Simulation summary

* (10-11)-oriented Pt3Hf2Mg2 surface (space group R-3m), 11.7 Å thick: MGGAC DOS near E_F (about ±0.2 eV) 0.417 states/eV per atom
* (100)-oriented NiCo3 surface (space group Pmmn), 11.9 Å thick: r²SCAN+rVV10 vacuum work function 5.05 eV
* Ga3InBP5 (space group R3m): PET-MAD-S 1.6+D3(BJ) (machine-learned potential) elastic modulus C44 44.44 GPa, VRH Poisson's ratio 0.263, empirically predicted hardness H_V 7.543 GPa, polycrystalline longitudinal sound velocity 6.058 km s⁻¹, transverse acoustic velocity v_T in polycrystalline form 3.436 km s⁻¹, Debye temperature from elastic constants 424.7 K
* Be4Si4SbNAs6 (space group P1): r²SCAN (remark: doubtful: the gap is so narrow that the bands may be inverted) effective mass of electrons 0.28 mₑ